Ni8CuAu in C2/m, monoclinic; BLYP (remark: doubtful: it includes the strain energy of another functional's geometry); alloy formation enthalpy from the Immm parent compounds Ni4Cu and Ni4Au 0.920 meV per atom